DFT results

Rb2Pd3PtO6 [R-3m]
functional: DFT (r2SCAN)
in-plane (ab) hole effective mass: 1.4 m₀

ZnY5Se4 [I4/m]
functional: DFT (r2SCAN)
volume-normalized absorption cross section of a small nanosphere in water (400–700 nm): 28 μm²/μm³
volume-normalized absorption cross section of a small nanosphere in water (700–1350 nm): 8.8 μm²/μm³